Calculated properties

Crystal & Symmetry & Case & Method & Remark & Top optical phonon [cm-1] \\
\hline
hexagonal BaMgPH & P6$_{3}$mc, no. 186 & (0001)-plane biaxial strain: -3% & HSE06 & without LO-TO splitting & 1200 \\